First-principles data

[HSE06] V_O with added S near the a-Al₂O₃/a-InGa₃Zn₂O₈ interface, a-InGa₃Zn₂O₈ side of interface 1, d = 0.3 Å (remark: one site in one model): net spin magnetic moment in charge state +3 = 1 μ_B, length of the shortest bond formed by the S atom, with O, charge state +3 = 1.589 Å, net atomic charge on the S atom from IAO population analysis, charge state +3 = 0.55 e, maximum Hirshfeld spin moment on a single atom (S), charge state +3 = 0.61 μ_B
[HSE06] an adatom of Ti on free-standing monolayer 1T-PtSe2 (remark: the same atoms are lower as another defect; such values missed their lab check): (0/+) CTL above the VBM = 0.19 eV, (0/+) CTL below the CBM = 1.79 eV, vacuum-referenced (+1/0) charge transition level = -5.94 eV, (−/0) CTL above the VBM = 1.75 eV, (−/0) CTL below the CBM = 0.23 eV, vacuum-referenced (0/-1) charge transition level = -4.38 eV
[one-shot HSE06 on r2SCAN+rVV10 orbitals and geometries] a free-standing (110) film of 4 cation layers cut from rutile (P42/mnm) SnO2, 2×1 cell, with 2 HCl taken up on each face per 43 Å² cell (remark: not checked against measurements; sensitive to the arrangement of H; a one-shot gap may be too wide; the k-mesh can miss a band edge): mean electron affinity χ of the two faces, referenced to the bulk conduction band minimum = 6.18 eV
[r2SCAN with HSE06 band edges] indium gallium zinc oxide in R3m, sulfur-for-oxygen substitution (S_O), substitutional 3a site bonded to 1 Ga and 3 Zn, mean bond length at the site 1.98 Å, atoms exchanged with the pure elemental phases (remark: not checked against measurements): ΔH_f (E_F = E_VBM + E_g/2) = 2.64 eV, favoured charge state with the Fermi energy at the middle of the band gap = 0.00 e
[RPBE//r2SCAN+rVV10] stepped Si(001)-2x1:H surface, SB steps, no rebonding at the edge, reaction Si3H8(g) + H* → SiH3* + Si2H6(g) (exchange with a surface group; the molecule's Si atom gives one of its own H atoms to the leaving group, and takes the surface's) at a surface Si atom at a step's edge, 4.73 nm² surface cell (remark: not checked against measurements): reactant adsorption energy (negative if bound) = 0.37 eV, reaction energy from separated reactants to separated products = 0.25 eV, energy of the adsorbed products relative to the separated reactants, before desorption = 0.43 eV, desorption energy of the gaseous product = -0.19 eV
[ωB97X-D3(BJ)] gaseous MnCl(CO)4⁻, doublet, anion of: tetracarbonylchloromanganese: distance between the manganese and chlorine atoms = 2.351 Å, min. Mn-C distance (centre to ligand) = 1.791 Å, longest centre–ligand distance r_max(Mn–C) = 1.845 Å, min ∠C-Mn-C = 91 deg, maximum C–Mn–C valence angle = 175 deg, C-Mn-Cl bond angle (min.) = 88 deg
[ωB97M-V//r2SCAN+rVV10] RuCp2 adsorbed on bare GaAs(110), molecular adsorption, coverage 0.74 nm⁻² (remark: the same calculation in r2SCAN+rVV10 missed its lab check): E_ads (negative for stable adsorption) = -0.75 eV
[r2SCAN+rVV10//rev-vdW-DF2] SiH overlayer on Ir(111), surface cell area 1.03 nm²: integral formation energy per adsorbate at 12.6 nm⁻², SiH₄(g)/H₂(g) references = -1.53 eV, integral formation energy per adsorbate at 15.5 nm⁻², SiH₄(g)/H₂(g) references = -0.97 eV
[ωB97M-V//ωB97X-D3(BJ)] gas-phase dissociative ionization e⁻ + AuCl(CNMe) → AuCl + CNMe⁺ + 2 e⁻, CNMe: methyl isocyanide (remark: not checked against measurements): thermodynamic threshold (T = 0 K) = 14.11 eV
[r2SCAN+rVV10] monoclinic P21/c Hf₀.₂₅Zr₀.₇₅O₂ doped with 6.25% Ce on the cation sites, 0 GPa, Zr₂₃Hf₇Ce₂O₆₄ quasirandom supercell, single configuration (remark: not checked against measurements): one third of the trace of the optical dielectric tensor = 4.94
[CCSD(T)//ωB97X-D3(BJ)] the gas-phase dissociative ionization e⁻ + C2HF → CF + CH⁺ + 2 e⁻, parent molecule: fluoroacetylene: thermodynamic threshold (T = 0 K) = 18.02 eV
[LAK] Zr₅CuSn₃ in P6₃/mcm, r²SCAN geometry: v_F (Fermi-surface average) = 2.88 ×10⁵ m/s